Formula & Symmetry & Theory & Result \\
\hline
tetragonal SrAuAl & P4/nmm, tetragonal & r2SCAN meta-GGA & resistivity times mean free path along worst axis 70.7 ×10⁻¹⁶ Ω m² \\
monoclinic Mg3PtBi & P21/m, monoclinic & r2SCAN meta-GGA & resistivity times mean free path along worst axis 64.3 ×10⁻¹⁶ Ω m² \\
rhombohedral Cr4SbSe8 & R-3m, rhombohedral & r2SCAN meta-GGA & resistivity times mean free path along worst axis 139 ×10⁻¹⁶ Ω m²; spin polarisation of current 90 % \\
orthorhombic BaSrAu2 & Amm2, orthorhombic & r2SCAN meta-GGA & resistivity times mean free path along worst axis 27.1 ×10⁻¹⁶ Ω m² \\
orthorhombic NbMoB3 & Cmcm, orthorhombic & r2SCAN meta-GGA & resistivity times mean free path along worst axis 19.8 ×10⁻¹⁶ Ω m² \\
rhombohedral Ir2Cu3 & R-3m, rhombohedral & r2SCAN meta-GGA & resistivity times mean free path along worst axis 10.6 ×10⁻¹⁶ Ω m² \\
tetragonal Ru2AlSn & P4/mmm, tetragonal & r2SCAN meta-GGA & resistivity times mean free path along worst axis 13.0 ×10⁻¹⁶ Ω m² \\
orthorhombic Ba2Ag3Al & Fmmm, orthorhombic & r2SCAN meta-GGA & resistivity times mean free path along worst axis 37.6 ×10⁻¹⁶ Ω m²; spin polarisation of current -14 % \\
orthorhombic Sc3Au & Immm, orthorhombic & r2SCAN meta-GGA & resistivity times mean free path along worst axis 25.0 ×10⁻¹⁶ Ω m² \\
BaSrNiRh & R3m & r2SCAN+rVV10 & resistivity times mean free path along worst axis 90.4 ×10⁻¹⁶ Ω m²; spin polarisation of current 45 % \\
MoFeIr6 & P4/mmm & r2SCAN meta-GGA & resistivity times mean free path along worst axis 14.0 ×10⁻¹⁶ Ω m² \\
monoclinic copper monotelluride (CuTe) & C2/m, monoclinic & r2SCAN meta-GGA & resistivity times mean free path along worst axis 25.3 ×10⁻¹⁶ Ω m² \\
SrPd2Al5 & Immm & r2SCAN meta-GGA & resistivity times mean free path along worst axis 19.0 ×10⁻¹⁶ Ω m² \\
tetragonal SrAuIn5 & P4/mmm, tetragonal & r2SCAN meta-GGA & resistivity times mean free path along worst axis 16.7 ×10⁻¹⁶ Ω m² \\
CrFe2Pt8 & C2/m & r2SCAN meta-GGA & resistivity times mean free path along worst axis 18.5 ×10⁻¹⁶ Ω m²; spin polarisation of current 14 % \\
monoclinic ScZr2Mn9 & C2, monoclinic & r2SCAN meta-GGA & resistivity times mean free path along worst axis 68.7 ×10⁻¹⁶ Ω m² \\